With DFT (r2SCAN), we obtain for hexagonal Ge2 In3 Pd1 Sr3 (P-62m) a resistivity times mean free path along worst axis of 29.9 ×10⁻¹⁶ Ω m². Calculations on orthorhombic Pt3 Sb2 (Ibam) with DFT (r2SCAN) yield a resistivity times mean free path along worst axis of 27.4 ×10⁻¹⁶ Ω m². With DFT (r2SCAN), we obtain for hexagonal Ga1 N2 Sn1 V4 (P-6m2) a resistivity times mean free path along worst axis of 111 ×10⁻¹⁶ Ω m². With r2SCAN+rVV10, we obtain for monoclinic Ca1 La2 Sb4 Y1 (P2/m) a resistivity times mean free path along worst axis of 37.3 ×10⁻¹⁶ Ω m². Calculations on monoclinic Ge1 La2 Ni1 (P2₁/m) with DFT (r2SCAN) yield a resistivity times mean free path along worst axis of 35.4 ×10⁻¹⁶ Ω m². With DFT (r2SCAN), we obtain for FeRhIr6 (P4/mmm) a resistivity times mean free path along worst axis of 9.55 ×10⁻¹⁶ Ω m². Calculations on hexagonal Al9 Ba1 Pd1 (P6₃/mmc) with DFT (r2SCAN) yield a resistivity times mean free path along worst axis of 25.0 ×10⁻¹⁶ Ω m². Calculations on tetragonal Au1 In4 Pd1 (P4/mmm) with DFT (r2SCAN) yield a resistivity times mean free path along worst axis of 12.2 ×10⁻¹⁶ Ω m². With DFT (r2SCAN), we obtain for orthorhombic Pr1 Zn3 (Pnma) a resistivity times mean free path along worst axis of 19.5 ×10⁻¹⁶ Ω m². Calculations on hexagonal Al13 Au9 Ba4 (P-6m2) with DFT (r2SCAN) yield a resistivity times mean free path along worst axis of 38.6 ×10⁻¹⁶ Ω m². With DFT (r2SCAN), we obtain for orthorhombic La1 Mg1 Rh1 (Pnma) a resistivity times mean free path along worst axis of 43.1 ×10⁻¹⁶ Ω m². With DFT (r2SCAN), we obtain for tetragonal B1 Hf1 Ni1 Ru2 (P4/mmm) a resistivity times mean free path along worst axis of 61.0 ×10⁻¹⁶ Ω m² and a spin polarisation of current of -55 %. Calculations on tetragonal Br2 I1 Sb1 Yb3 (P4/mmm) with r2SCAN+rVV10 yield a resistivity times mean free path along worst axis of 980 ×10⁻¹⁶ Ω m². With DFT (r2SCAN), we obtain for monoclinic Au2 Ga3 La2 (C2/m) a resistivity times mean free path along worst axis of 19.2 ×10⁻¹⁶ Ω m². Calculations on rhombohedral Ca2 Cu2 Zn15 (R-3m) with DFT (r2SCAN) yield a resistivity times mean free path along worst axis of 17.6 ×10⁻¹⁶ Ω m². Calculations on tetragonal Ag1 La2 Sn1 (P4/mmm) with DFT (r2SCAN) yield a resistivity times mean free path along worst axis of 25.3 ×10⁻¹⁶ Ω m² and a spin polarisation of current of -15 %. Calculations on Ba2YF8 (C2/m) with DFT (r2SCAN) yield a resistivity times mean free path along worst axis of 194 ×10⁻¹⁶ Ω m² and a spin polarisation of current of -100 %. Calculations on orthorhombic Ag3 Au2 Pd3 (Pmmm) with DFT (r2SCAN) yield a resistivity times mean free path along worst axis of 13.0 ×10⁻¹⁶ Ω m². Calculations on LaRh3Bi (Imma) with DFT (r2SCAN) yield a resistivity times mean free path along worst axis of 24.7 ×10⁻¹⁶ Ω m². Calculations on trigonal Ag7 Au3 Zn1 (P3m1) with DFT (r2SCAN) yield a resistivity times mean free path along worst axis of 16.5 ×10⁻¹⁶ Ω m². Calculations on tetragonal In4 La5 Mg1 (P4/mmm) with DFT (r2SCAN) yield a resistivity times mean free path along worst axis of 47.2 ×10⁻¹⁶ Ω m² and a spin polarisation of current of 4 %. Calculations on monoclinic C3 S3 Sc2 Zr4 (C2/c) with DFT (r2SCAN) yield a resistivity times mean free path along worst axis of 163 ×10⁻¹⁶ Ω m². With DFT (r2SCAN), we obtain for monoclinic Cu3 Pd2 Pt3 (C2/m) a resistivity times mean free path along worst axis of 12.5 ×10⁻¹⁶ Ω m². Calculations on tetragonal In1 Pd1 Pt6 (P4/mmm) with DFT (r2SCAN) yield a resistivity times mean free path along worst axis of 7.53 ×10⁻¹⁶ Ω m².